First-principles data

rev-vdW-DF2 run on OH-terminated α-cristobalite SiO2(101) with 4.9 single Si-OH groups per nm², band of the symmetric C-H stretch of CH3 bonded to C (2 modes per cell) at the reacting site after the step O-H* + Hf(MeCp)2Me(OMe) → O-Hf(MeCp)2(OMe)* + CH4, 1.6 nm² cell (remark: not checked against measurements; the product may have lower forms) finished: infrared intensity (per cell, field normal to the surface) = 3.1 km/mol
PBEsol run on clean 2×1-reconstructed Si(001) surface, band of the rock of SiH3 bonded to Si (2 modes per cell) at the reacting site after the step Si2H6(g) → Si2H5* + H* (at neighbouring atoms of two dimers in one row (bare Si and bare Ge)), 2.4 nm² cell (remark: not checked against measurements; the product may have lower forms) finished: infrared intensity (per cell, field normal to the surface) = 2.8 km/mol